Ga2Al6B8CN15 (space group P1)
functional: HSE06
calculated widest gap in the density of states around E_F: 2.536 eV
highest spin moment of any atom: 0.366 Bohr magnetons

Ir2Co (space group C2/m), (001) surface, 12.0 Å film
functional: PBEsol
surface energy γ: 3.16 J m-2

YLaSiO5 (space group Pc)
functional: HISS
calculated widest gap in the density of states around E_F: 7.226 eV
calculated electronic gap between occupied and empty levels: 7.226 eV

HfZrGa2 (space group I41md), (110) surface, 8.1 Å film
functional: TM
average DOS within approximately ±0.2 eV of the Fermi level: 0.835 states/eV per atom